{"formula": "H2 adsorbed on Al-terminated RuAl(100) precovered with 7.4 CH3 per nm²", "case": "1.07 nm² cell", "xc": "rev-vdW-DF2", "remark": "this method missed its lab check on clean surfaces; a stray imaginary mode, so a lower structure may lie near", "adsorption energy (negative if bound) [eV]": -0.05, "change in adsorption energy from the clean surface (positive if weaker) [eV]": 0.00}
{"formula": "C2H6 on the wurtzite ZnO (10-10) surface, bare", "case": "coverage 0.75 per nm², intact", "xc": "RPBE-D3//r2SCAN+rVV10", "adsorption energy (negative if bound) [eV]": -0.45}
{"formula": "CF2 on clean IrO2(110)", "case": "coverage 0.83 per nm², intact", "xc": "r2SCAN+rVV10", "remark": "this method missed its lab check; the thin slab distorts; at best metastable, as a reacted form is lower in r2SCAN+rVV10", "adsorption energy (negative if bound) [eV]": -3.77}
{"formula": "SiH(NMe2)3 adsorbed on bare β-Si3N4(0001)", "case": "coverage 0.67 per nm², intact", "xc": "r2SCAN+rVV10", "remark": "not checked against measurements; the surface is metastable, as it has a lower form; at best metastable, as a reacted form is lower in r2SCAN+rVV10", "adsorption energy (negative if bound) [eV]": -3.37}
{"formula": "SiH3CH3 on the Si-terminated (112) surface of tetragonal WSi2 bearing 9.6 CO species per nm²", "case": "1.24 nm² cell", "xc": "r2SCAN+rVV10//rev-vdW-DF2", "remark": "the same calculation in rev-vdW-DF2 missed its lab check on clean surfaces; the surface itself rearranges; the layer rearranges into a lower form than its reference; the layer has a lower arrangement that the search missed; the search may have missed a lower arrangement of the layer; may include a further rebuilding of the surface; the layer is metastable", "adsorption energy (negative if bound) [eV]": -0.40, "change in adsorption energy from the clean surface (positive if weaker) [eV]": -0.09}
{"formula": "Al(N(CH3)2)2(CH3O) adsorbed on Al-terminated D023-ZrAl3(110)", "xc": "optB88-vdW//rev-vdW-DF2", "remark": "the same calculation in rev-vdW-DF2 missed its lab check", "adsorption energy (negative if bound) [eV]": -3.46, "formation energy (against Al(s), CH4(g), NH3(g), H2O(g) and H2(g)) [eV]": -0.08}
{"formula": "AlH3(N(CH3)3) adsorbed on Al-terminated Ni2Al3(10-11)", "xc": "rev-vdW-DF2", "remark": "this method missed its lab check", "adsorption energy (negative if bound) [eV]": -2.08, "formation energy (against Al(s), CH4(g), NH3(g) and H2(g)) [eV]": 0.53}
{"formula": "SiHMe3 adsorbed on hydroxylated monoclinic HfO2(001), with 7.6 bridging OH per nm²", "case": "coverage 0.95 per nm², intact", "xc": "HSE06-D3//r2SCAN+rVV10", "remark": "not checked against measurements", "adsorption energy (negative if bound) [eV]": -0.80}
{"formula": "Sn(NMe2)4 adsorbed on bare rutile TiO2(110)", "case": "coverage 0.87 per nm², intact", "xc": "r2SCAN+rVV10", "remark": "not checked against measurements; depends on the slab's thickness; at best metastable, as a reacted form is lower in r2SCAN+rVV10", "adsorption energy (negative if bound) [eV]": -2.13}
{"formula": "MeOH adsorbed on AlN(0001), with three F for every four top Al atoms", "case": "coverage 1.00 per nm², intact", "xc": "HSE06-D3//r2SCAN+rVV10", "remark": "not checked against measurements; the slab has an unscreened polarization field; a bond of the surface opens", "adsorption energy (negative if bound) [eV]": -2.46}
{"formula": "EtOH adsorbed on bare zinc-blende ZnS(110)", "case": "coverage 0.82 per nm², intact", "xc": "r2SCAN+rVV10", "remark": "this method missed its lab check", "adsorption energy (negative if bound) [eV]": -1.09}
{"formula": "ring species CH(SiH3)CHCHCHCH adsorbed on HfSi(210) with Si as the outermost layer (b axis shortest, a axis longest)", "xc": "rev-vdW-DF2", "remark": "this method missed its lab check", "adsorption energy (negative if bound) [eV]": -1.94, "formation energy (against SiH4(g), CH4(g) and H2(g)) [eV]": 4.05}
{"formula": "iPrOH adsorbed on Ge(100)-(2×1), with one OH and one H on each dimer, and every OH on the same side of the row", "case": "coverage 0.78 per nm², intact", "xc": "r2SCAN+rVV10", "remark": "not checked against measurements", "adsorption energy (negative if bound) [eV]": -0.86}
{"formula": "SiH3N(CH3)2* on Si-terminated NiSi2(111) precovered by CH2CHCH2* at 5.2 nm⁻²", "case": "1.15 nm² cell", "xc": "rev-vdW-DF2", "remark": "this method missed its lab check on clean surfaces; the surface itself rearranges; the layer has a lower arrangement that the search missed; the search may have missed a lower arrangement of the layer", "adsorption energy (negative if bound) [eV]": -0.51}
{"formula": "CO adsorbed on Ir(211) precovered with 9.1 CO per nm²", "case": "1.09 nm² cell", "xc": "r2SCAN+rVV10//rev-vdW-DF2", "remark": "the same calculation in rev-vdW-DF2 missed its lab check on clean surfaces", "adsorption energy (negative if bound) [eV]": -1.87, "change in adsorption energy from the clean surface (positive if weaker) [eV]": 0.85}
{"formula": "atomic I on MeCp-precovered (1.9 nm⁻²) Rh(111)", "case": "1.57 nm² cell", "xc": "RPBE//rev-vdW-DF2", "remark": "the same calculation in rev-vdW-DF2 missed its lab check on clean surfaces", "adsorption energy (negative if bound) [eV]": -2.61}
{"formula": "MoO2Cl2 on the GaN(0001) surface with three F atoms per four top-layer Ga", "case": "coverage 0.95 per nm², intact", "xc": "RPBE-D3//r2SCAN+rVV10", "remark": "not checked against measurements; the slab has an unscreened polarization field; a bond of the surface opens", "adsorption energy (negative if bound) [eV]": -1.60}
{"formula": "cyclic fragment cyclo[CH2CH2CH2CH2CH2] adsorbed at the Al/Cu-terminated (101) facet of θ-CuAl2", "xc": "optB88-vdW//rev-vdW-DF2", "remark": "the same calculation in rev-vdW-DF2 missed its lab check", "adsorption energy (negative if bound) [eV]": -0.47, "formation energy (against CH4(g) and H2(g)) [eV]": 3.01}
{"formula": "SiH3CH3 on the Si-precovered (16.9 atoms nm⁻²), Si-terminated tetragonal MoSi2(112) surface", "case": "1.24 nm² cell", "xc": "r2SCAN+rVV10//rev-vdW-DF2", "remark": "the same calculation in rev-vdW-DF2 missed its lab check on clean surfaces; the surface itself rearranges; the layer rearranges into a lower form than its reference; the layer has a lower arrangement that the search missed", "adsorption energy (negative if bound) [eV]": -0.37, "change in adsorption energy from the clean surface (positive if weaker) [eV]": -0.06}
{"formula": "(CH3)3CNH2 adsorbed on Mo(110) precovered with 2.3 (Cp) per nm²", "case": "1.75 nm² cell", "xc": "r2SCAN+rVV10//rev-vdW-DF2", "remark": "the same calculation in rev-vdW-DF2 missed its lab check on clean surfaces", "adsorption energy (negative if bound) [eV]": -1.18}
{"formula": "WOCl4/CoSi2(111) adsorption system, bare substrate with Si-Co-Si trilayer termination", "case": "coverage 0.91 per nm², intact", "xc": "r2SCAN+rVV10", "remark": "not checked against measurements; partly dissociated, with a bond stretched by over 18%; at best metastable, as a reacted form is lower in r2SCAN+rVV10", "adsorption energy (negative if bound) [eV]": -2.27}
{"formula": "Si(OEt)4 adsorbed on hydroxylated bixbyite In2O3(111), with 3.4 bridging OH per nm²", "case": "coverage 0.56 per nm², intact", "xc": "RPBE-D3//r2SCAN+rVV10", "remark": "not checked against measurements", "adsorption energy (negative if bound) [eV]": -1.06}
{"formula": "Ru(C6H6)(tmm) adsorbed on Ru(0001) precovered with 10.1 H per nm²", "case": "1.59 nm² cell, tmm: trimethylenemethane", "xc": "r2SCAN+rVV10//rev-vdW-DF2", "remark": "the same calculation in rev-vdW-DF2 missed its lab check on clean surfaces; the search may have missed a lower arrangement of the layer", "adsorption energy (negative if bound) [eV]": -1.87, "change in adsorption energy from the clean surface (positive if weaker) [eV]": 0.22}
{"formula": "acetylacetone (enol) adsorbed on α-cristobalite SiO2(101) with 4.9 OCH3 per nm²", "case": "coverage 0.61 per nm², intact", "xc": "HSE06-D3//r2SCAN+rVV10", "remark": "not checked against measurements; distant slab atoms move, so it may depend on the cell's size", "adsorption energy (negative if bound) [eV]": -0.47}
{"formula": "SiMe4 adsorbed on bare GaAs(110)", "case": "coverage 0.74 per nm², intact", "xc": "HSE06-D3//r2SCAN+rVV10", "remark": "the same calculation in r2SCAN+rVV10 missed its lab check", "adsorption energy (negative if bound) [eV]": -0.63}
{"formula": "AlI3 on iPr-dad-precovered Al/Ni-terminated NiAl(110) (1.2 iPr-dad/nm²)", "case": "1.64 nm² cell, iPr-dad: 1,4-diisopropyl-1,4-diazabutadiene", "xc": "rev-vdW-DF2", "remark": "this method missed its lab check on clean surfaces; an adsorbed state may be short-lived", "adsorption energy (negative if bound) [eV]": -2.37}
{"formula": "I/TaSi2(10-12) (adatom, Si-terminated surface, preadsorbed CH3 at 7.9 nm⁻²)", "case": "1.53 nm² cell", "xc": "r2SCAN+rVV10//rev-vdW-DF2", "remark": "the same calculation in rev-vdW-DF2 missed its lab check on clean surfaces; the surface itself rearranges; an adsorbed state may be short-lived; the layer has a lower arrangement that the search missed", "adsorption energy (negative if bound) [eV]": -2.37, "change in adsorption energy from the clean surface (positive if weaker) [eV]": 0.44}
{"formula": "MoF6 adsorbed on bare Ni(111)", "case": "coverage 1.20 per nm², intact", "xc": "r2SCAN+rVV10", "remark": "this method missed its lab check", "adsorption energy (negative if bound) [eV]": -1.94}
{"formula": "SiH3CH3 adsorbed on the Si-terminated Mo3Si(110) surface precovered with 17.7 Si atoms/nm²", "case": "1.35 nm² cell", "xc": "optB88-vdW//rev-vdW-DF2", "remark": "the same calculation in rev-vdW-DF2 missed its lab check on clean surfaces; the search may have missed a lower arrangement of the layer", "adsorption energy (negative if bound) [eV]": -0.50}
{"formula": "CH4 adsorbed on Ni-terminated δ-Ni2Si(100) (axes b < a < c) precovered with 7.6 CH3 per nm²", "case": "1.05 nm² cell", "xc": "rev-vdW-DF2", "remark": "this method missed its lab check on clean surfaces; the search may have missed a lower arrangement of the layer", "adsorption energy (negative if bound) [eV]": -0.13, "change in adsorption energy from the clean surface (positive if weaker) [eV]": 0.13}